Simulation summary

optB86b-vdW on r2SCAN geometries predicts that Au migration by the vacancy mechanism in RuTi (Pm-3m) (on Ti's site, paired with a vacancy of Ti, rich limits set by the pure elements or spontaneous vacancies, ignoring other compounds) (remark: the same calculation in r2SCAN missed its lab check; may not be converged with the cell's size; an upper bound; diffusion in real samples may be far faster) has an Ea for diffusion, equilibrium cv, Ru-rich of 4.84 eV and an Ea for diffusion, equilibrium cv, Ti-rich of 6.37 eV. PBEsol on r2SCAN geometries gives yttrium diffusing by the vacancy mechanism in CZr (Fm-3m, No. 225) (substitutional on the Zr site, paired with a Zr vacancy, chemical potentials limited by the elemental phases or spontaneous vacancy formation, competing compounds neglected) (remark: the same calculation in r2SCAN missed its lab check; a lower path may be missing; diffusion in real samples may be far faster) an Ea for diffusion, equilibrium cv, Zr-rich of 11.73 eV and an Ea for diffusion, equilibrium cv, C-rich of 10.76 eV. PBEsol on r2SCAN geometries gives cadmium diffusing by the vacancy mechanism in NTa (P-6m2, No. 187) (substitutional on the Ta site, paired with a Ta vacancy, chemical potentials limited by the elemental phases or spontaneous vacancy formation, competing compounds neglected) (remark: the same calculation in r2SCAN missed its lab check; diffusion in real samples may be far faster) an Ea for diffusion, equilibrium cv, Ta-rich of 6.55 eV and an Ea for diffusion, equilibrium cv, N-rich of 3.88 eV. r²SCAN predicts that zirconium diffusing by the vacancy mechanism in NTi2 (P42/mnm, No. 136) (substitutional on the Ti site, paired with a Ti vacancy, chemical potentials limited by the elemental phases or spontaneous vacancy formation, competing compounds neglected) (remark: this method missed its lab check; diffusion in real samples may be far faster) has an Ea for diffusion, equilibrium cv, Ti-rich of 6.11 eV and an Ea for diffusion, equilibrium cv, N-rich of 3.91 eV.